Simulation summary

Q: What does r2SCAN ΔSCF give for an O atom (of a hydroxyl; neighbours Ga at 1.87 Å (which has 4 O), In at 2.17 Å (6 O); H at 1.016 Å; 1.02 Å from the defect) at interstitial H (charge +1; as a hydroxyl; nearest metals Ga at 2.3 Å, In at 2.5 Å, Ga at 2.7 Å, Ga at 2.8 Å and In at 3.1 Å) in amorphous In-Ga mixed oxide with a molar In-to-Ga ratio of 1:2 (remark: a learned potential made the glass; without the cell's charged background, about 0.2 eV higher per unit of positive charge)?
A: The ΔEB(O 1s) with respect to the pristine-film O average is 1.17 eV.

Task: estimate the scalar-relativistic r2SCAN result for an isolated pair of neutral B and Ag atoms (lowest electronic state found, relative to the separate atoms) (remark: not checked against measurements).
Answer: interaction energy at a separation of 0.9 Å 57.34 eV, interaction energy at a separation of 1 Å 34.07 eV, interaction energy at a separation of 1.1 Å 20.37 eV, interaction energy at a separation of 1.2 Å 11.99 eV, interaction energy at a separation of 1.3 Å 6.705 eV and interaction energy at a separation of 1.4 Å 3.300 eV

Q: What does r2SCAN+rVV10 give for Al-doped m-HfO2 (P21/c), 6.25 cat% Al, with 1.56% compensating O vacancies (Hf30Al2O63 SQS supercell, one configuration, matched to the polar phase's (001) plane at -3% biaxial strain, own lowest-energy orientation)?
A: The effective coordination number of Al is 5.3, the mean bond length around Al is 1.911 Å, the effective coordination number of Hf is 6.5, the mean bond length around Hf is 2.094 Å, the effective coordination number of O is 3.3 and the mean bond length around O is 2.082 Å.

Task: estimate the r2SCAN molecular dynamics result for the recoil ejection of Si from the surface of bare Si0.5Ge0.5(100), with buckled dimers (p(2×2)) (kick along the outward normal to the Si atom, which has 3 Si-Ge bonds to the surface and lies 0.88 Å below the highest atom, 1.22 nm² cell at 0 K, one trajectory after a recoil of 6.391 eV).
Answer: mag. moment on the Si (atomic spheres, 8.21 fs) 0.00 Bohr magnetons, mag. moment on the Si (atomic spheres, 17.22 fs) 0.22 Bohr magnetons, mag. moment on the Si (atomic spheres, 25.4 fs) 0.02 Bohr magnetons, mag. moment on the Si (atomic spheres, 36.09 fs) 0.02 Bohr magnetons, mag. moment on the Si (atomic spheres, 49.08 fs) 0.31 Bohr magnetons and mag. moment on the Si (atomic spheres, 66.27 fs) 0.46 Bohr magnetons

Task: estimate the LAK on r2SCAN geometries result for a Ga atom (with a share of the trapped electrons; neighbours O at 1.93, 2.02, 2.04 and 2.09 Å; nearest metal In at 2.76 Å; 3.01 Å from the defect) at interstitial H (charge -1; as a hydroxyl; nearest metals Zn at 2.3 Å, Zn at 2.5 Å, In at 2.6 Å, In at 2.6 Å and Ga at 3.0 Å) in InGaZnO4 quenched into the amorphous state at 3 K ps⁻¹ (remark: such values missed their lab check; a learned potential made the glass; it may ionize in a larger cell; metals trap two of the electrons, and in HSE06 such forms are almost never as stable as charge +1).
Answer: nuclear quadrupole coupling constant C_Q of ⁷¹Ga -15.9 MHz and η (EFG) 0.64

Q: What does transition-state theory with Eckart tunneling on r2SCAN-D4//ωB97X-D3(BJ) give for the gas-phase protolysis Pt(CH3)2(cod) + N2H4 → Pt(NH2NH)(CH3)(cod) + CH4 (cod: 1,5-cyclooctadiene) (remark: the same calculation in ωB97M-V missed its lab check on rates)?
A: The log10 k at 100 °C (high-pressure limit, k in cm³ molecule⁻¹ s⁻¹) is -32.7, the log10 k at 200 °C (high-pressure limit, k in cm³ molecule⁻¹ s⁻¹) is -29.2, the log10 k at 300 °C (high-pressure limit, k in cm³ molecule⁻¹ s⁻¹) is -26.7 and the log10 k at 400 °C (high-pressure limit, k in cm³ molecule⁻¹ s⁻¹) is -24.9.

Q: What does PBEsol give for the band of the bend of OH bonded to two Hf (the lower in wavenumber of 2 such; 2 modes per cell) at the reacting site before the step OH* + EtSH → SEt* + H2O on HfO2(-111) (monoclinic, hydroxylated, terminal OH 2.3/nm², bridging OH 2.3/nm²) (cell area 1.3 nm²) (remark: such values missed their lab check in r2SCAN+rVV10)?
A: The intensity-weighted mean harmonic frequency is 1015 1/cm.

Q: What does r2SCAN give for cleavage on the (110) plane of WSi2 [I4/mmm] (C11b structure, cleaved between layers 2.27 Å apart, both surfaces terminated by W and Si)?
A: The broken-bond density is 33.9 per nm² and the constrained (uniaxial-strain) modulus M normal to the plane is 506 GPa.

Task: estimate the ωB97X-D3(BJ) result for the reactant complex of the gas-phase ligand exchange Pt(MeCp)(CH3)3 + Al(CH3)3 → Pt(CH3)4 + Al(MeCp)(CH3)2 (spin multiplicity 1).
Answer: Al-C internuclear distance for the bond formed in going from reactants to products 3.12 Å and aluminum-carbon bond order from Mayer analysis for the bond that the reaction forms 0.02

Q: What does RPBE//rev-vdW-DF2 give for adsorbed layer of Al atoms on Ru(10-15) (surface cell area 1.35 nm²) (remark: not checked against measurements; lies above a mixture of thinner and denser layers in rev-vdW-DF2)?
A: The mean formation energy per adsorbate at 8.9 per nm², against Al(s) is -1.43 eV.

Q: What does HSE06-D3(BJ)//r2SCAN+rVV10 give for the etch step Br2(g) → Br (on 1 Mg) + Br (on 1 O) (Br2 breaking its Br-Br bond) on clean MgO(100) (1.41 nm² surface cell)?
A: The theoretical initial thin-slab band gap including surface states is 4.87 eV, the highest occupied orbital energy of the initial slab on the absolute vacuum scale is -6.11 eV, the energy of the lowest unoccupied state of the initial slab, referenced to vacuum is -1.24 eV and the theoretical thin-slab band gap including surface states at the transition state is 1.63 eV.

Task: estimate the PBE0-D3(BJ)//ωB97X-D3(BJ) result for the gas-phase dissociative ionization e⁻ + SiF2(NMe2) → SiF(NMe2)⁺ + F + 2 e⁻ (remark: not checked against measurements).
Answer: thermodynamic threshold energy at 0 K 13.23 eV

Q: What does r2SCAN+rVV10 give for GaN (wurtzite), Gd content 16.7% of cation sites (zero external stress, random alloy modelled by one Ga40Gd8N48 SQS) (remark: not checked against measurements)?
A: The static relative permittivity εr normal to c at constant strain is 10.85 and the static k value along c at fixed strain is 12.64.

Q: What does HSE06 on r2SCAN geometries give for interstitial H at the C core of the basal 90° Shockley partial in SiC [P63mc] (4H polytype, Burgers vector 1/3⟨1-100⟩, line along ⟨11-20⟩, glide plane (0001), core structure: glide set, with the double-period reconstruction, one defect per 12.3 Å of line) (remark: the same calculation in r2SCAN missed its lab check in Si)?
A: The defect–dislocation interaction energy, attraction counted as positive, Fermi energy 0.49 eV above the valence band edge is 1.31 eV and the defect–dislocation interaction energy, attraction counted as positive, Fermi energy 2.91 eV above the valence band edge is 1.69 eV.

Task: estimate the CCSD(T)//ωB97X-D3(BJ) result for the gas-phase dissociative ionization e⁻ + MgH(NEtMe) → MgH + NEtMe⁺ (rearranged) + 2 e⁻ (remark: not checked against measurements).
Answer: thermodynamic threshold energy at 0 K 8.31 eV

Task: estimate the B2GP-PLYP-D3(BJ)//ωB97X-D3(BJ) result for the gas-phase dissociative electron attachment e⁻ + RuCpEt(CO) → RuCp(CO) + C2H5⁻ (remark: not checked against measurements).
Answer: thermodynamic threshold energy at 0 K 3.53 eV